First-principles data

Formula	Case	Theory	Remark	Net Mo growth per cycle (100 °C) [atoms/nm²]	Net Mo growth per cycle (200 °C) [atoms/nm²]	Net Mo growth per cycle (300 °C) [atoms/nm²]	Net Mo growth per cycle (400 °C) [atoms/nm²]
two-step (AB) thermal ALD of Mo on single-crystal Mo(111), A = MoO₂Cl₂, B = N₂H₄	doses: 10 Pa for 2 s then 100 Pa for 10 s, with 5 s purges	a mean-field microkinetic model on RPBE//rev-vdW-DF2 (worse than guessing on published processes)	this model missed its lab check; saturation is unsure, as dense layers rebuild the surface; no growth of Mo; that may be false, as this functional puts deposition too far uphill	0.00	0.00	0.00	-0.0052